Computed values

## W diffusion along the coincidence interface of Ru(0001) with N-terminated wurtzite AlN(000-1), matched at 4:3 surface cells, rotated by 30°, AlN strained by 0.5% and 0.5%
r²SCAN results
remark: this method missed its lab check; an idealized interface
ΔE$_{sub}$ of W relative to the most stable W state there: 0.00 eV
energy of the W–vacancy pair on the Ru lattice sites above the W ground-state configuration there: 0.98 eV

## W diffusion along the Σ7 (21-30)[0001] symmetric tilt grain boundary in hcp Ru
RPBE results
remark: the same calculation in r2SCAN missed its lab check
ΔE$_{sub}$ of W relative to the most stable W state there: 0.00 eV
energy of the W–vacancy pair on the Ru lattice sites above the W ground-state configuration there: 1.18 eV
relative energy of the W interstitial or interstitialcy, referenced to the most stable W state there: 1.24 eV